Calculations on the (11-20) surface of Ti2Sn [P63/mmc] with RPBE yield a Cl adsorption energy (RPBE) of -2.32 eV, an E_ads of OH (RPBE) of -2.00 eV and a relative adsorption energy Ead(Cl) − Ead(OH) at the RPBE level of -0.32 eV.
Calculations on LaPtInSn2 [P4/nmm] with r²SCAN yield an E_f of -0.72 eV per atom.
With VASP (PBE), we obtain for Ga2AsP (thickness 1.4 um, dopant conc. 1E+15 cm-3) a breakdown voltage of 47.7 V, a log₁₀ of the tunnelling current density Jt at the breakdown voltage of -9.78 A/cm², an electron ionization threshold energy of 2.55 eV, an electron drift velocity vn at electrical breakdown of 0.629 10⁷ cm/s and a field for a hole ionization rate of 10⁴ cm⁻¹ of 0.343 MV/cm.
Calculations on the hexagonal LaHSe(10-10) surface [P63/mmc] with r2SCAN+rVV10 yield a γ_surf of 0.86 J/m^2.
With r²SCAN, we obtain for scheelite-type CaCrO4 a net magnetic moment μ of 0.00 μB/atom.
Calculations on Si: silicon with 1 Cu and 2 H added, and 1 Si removed, in charge state −1, structure c7bfb6 with our DFT code (PBEsol) yield an energy change from the start of 0.00 eV.
Calculations on the C14 Laves phase ScTc2(0001) surface [P63/mmc] with PBE yield a γ_surf of 2.20 J/m^2.
Calculations on BiGa2Al(BO3)4 [C2] with r²SCAN yield an E_f of -2.40 eV per atom.
With VASP (PBEsol), we obtain for aluminum-doped 4H-SiC with a doping concentration of 10^20.2 cm⁻³, annealed at 1200 °C after growth at 1400 °C, an anion share of 0.5 and a hydrogen pressure of 10^−1 bar (remark: hydrogen from H2 or its compound with the anion, whichever gives it the lower chemical potential) a log₁₀ of the hole density in cm⁻³ of 19.77, a compensating charge density (log10 of the value in cm⁻³) of 16.81, a log10 concentration at the solubility limit (at./cm³) of 19.73 and a thermodynamic supersaturation of 0.324 eV.
Calculations on cubic Y2Ni2O7 [Fd-3m] (element: O, temperature: 1200, vacancies: 2) with PET-MAD, by classical dynamics yield an activation energy of oxygen self-diffusion with 2% vacancies on the oxygen sublattice from molecular dynamics with a universal machine-learning interatomic potential of 0.87 eV.
With PBE, we obtain for orthorhombic AcRu2B2 [Fddd] a mean atomic volume of 15.8 Å^3/atom.
With r2SCAN+rVV10, we obtain for CaHfIr2 [Cmcm] a volumetric mass density of 13.20 g/cm³, an E_hull (compound itself excluded from the hull) of 104 meV per atom, a cohesive energy (E_coh) of 6.65 eV per atom and a total DOS at the Fermi energy of 0.37 per eV per atom.
With PET-MAD corrected by r2SCAN, by classical dynamics, we obtain for KLaF4 [P4/mmm] (element: F, temperature: 800, vacancies: 0) (remark: an upper limit) a base-10 logarithm of the fluorine tracer diffusion coefficient (or its upper limit) in the pristine crystal at 800 K from molecular dynamics using a DFT-corrected interatomic potential of -7.22 cm²/s and a base-10 logarithm of the partial ionic conductivity of fluorine at 800 K with no defects introduced (value or upper bound) of -2.11 log₁₀ of S/cm.
Calculations on hexagonal YCuSn [P63mc] with r²SCAN yield a volumetric mass density of 6.98 g/cm³, an E_hull (compound itself excluded from the hull) of -73 meV per atom, a cohesive energy (E_coh) of 4.42 eV per atom and a total DOS at the Fermi energy of 0.12 per eV per atom.
Calculations on BN: monolayer hexagonal BN with 1 Al and 4 C added, and 1 B removed, structure 5bf6a1 with our DFT code (PBEsol) yield an energy change from the start of -6.73 eV.
Calculations on tetragonal Y2O2Te [I4/mmm] with r2SCAN+rVV10 yield a computed smallest valence-to-conduction band separation at the same k-point of 2.78 eV.